formula  symmetry  case  method  vacuum work function [eV]
AlCa2Pt2  C2/c  (001) surface, outermost layer a half-occupied layer of Al, subsurface Ca  r²SCAN  3.09
Ag2Sn2Sr  I4/mmm  (001) surface, outermost layer Sr, subsurface Sn  r²SCAN  2.53
TmNiC2  Amm2  (100) surface, ending in Tm over NiC2  r²SCAN  3.90
marcasite-type ruthenium diantimonide  Pnnm  (001) surface, outermost layer a half-occupied layer of RuSb2, subsurface RuSb2  r²SCAN  4.52
skutterudite iridium triphosphide  Im-3  (100) surface, outermost layer a half-occupied layer of P, subsurface P and Ir  r²SCAN  5.34
BaCaSn3  Cmce  (001) surface, outermost layer BaSn, subsurface 2 Sn  r²SCAN  3.66
AgAu3Ba2Zn4  P-4m2  (001) surface, outermost layer a half-occupied layer of Ba, subsurface Zn  r²SCAN  2.03
Zr3TaC4  Pm-3m  (110) surface, ending in half a plane of Zr2C2 over ZrTaC2  r²SCAN  3.01